Mo (molybdenum) [Im-3m], Br bound to a monovacancy by r2SCAN (remark: not checked against measurements; the small cell strains the interstitial, raising its energy) → log10 of the vacancies per host atom needed to trap half of the Br (100 °C) -111.4, log10 of the vacancies per host atom needed to trap half of the Br (400 °C) -61.8, log10 of the vacancies per host atom needed to trap half of the Br (800 °C) -38.8
Ru (elemental ruthenium) [P63/mmc], Br bound to a monovacancy by r2SCAN (remark: not checked against measurements; the small cell strains the interstitial, raising its energy) → log10 of the vacancies per host atom needed to trap half of the Br (100 °C) -112.7, log10 of the vacancies per host atom needed to trap half of the Br (400 °C) -63.2, log10 of the vacancies per host atom needed to trap half of the Br (800 °C) -40.2